Simulation summary

formula	system	theory	rise of the O (at 4.87 fs) [Å]	rise of the O (at 10.37 fs) [Å]	rise of the O (at 15.98 fs) [Å]	rise of the O (at 24.37 fs) [Å]	rise of the O (at 34.43 fs) [Å]	rise of the O (at 44.12 fs) [Å]
initially bare Al(111), then modified (added O: 7.3 per nm²)	recoil ejection of O from the surface, kick along the outward normal to the O atom, which has 3 O-Al bonds to the surface and is outermost, 0.83 nm² cell at 0 K, one trajectory after a recoil of 10.56 eV	r2SCAN molecular dynamics	0.54	1.07	1.51	2.04	2.57	3.01